{"compound": "monoclinic TeSe₂", "space_group": "C2", "system": "at 600 kelvin", "method": "r2SCAN+rVV10", "median phonon group velocity (heat-carrying modes, κ_max direction) [km/s]": 1.6, "median heat-carrier lifetime in the most thermally conductive direction [ps]": 5.0}
{"compound": "HP-clinoenstatite MgSiO₃", "system": "at 300 kelvin", "method": "DFT-r2SCAN", "median group velocity vg of the heat carriers in the most thermally resistive direction [km/s]": 2.9, "median relaxation time of heat-carrying phonons along the lowest-κ direction [ps]": 4.9}